Task: estimate the DFT-r2SCAN result for Sr2PdAg3In4 in P-4m2.
Answer: intraband plasma frequency 5.14 eV, √⟨v_F²⟩ 7.05 ×10⁵ m/s, λ × ρ_0 14.2 ×10⁻¹⁶ Ω m², minimum plasma energy ħω_p 3.65 eV, largest principal plasma frequency 5.74 eV and resistivity scaling figure of merit ρλ for the best axis 11.4 ×10⁻¹⁶ Ω m²

Task: estimate the DFT-r2SCAN result for Ca4CuZn3 in Pmm2.
Answer: intraband plasma frequency 4.62 eV, √⟨v_F²⟩ 5.62 ×10⁵ m/s, λ × ρ_0 13.9 ×10⁻¹⁶ Ω m², minimum plasma energy ħω_p 3.40 eV, largest principal plasma frequency 5.63 eV and resistivity scaling figure of merit ρλ for the best axis 9.71 ×10⁻¹⁶ Ω m²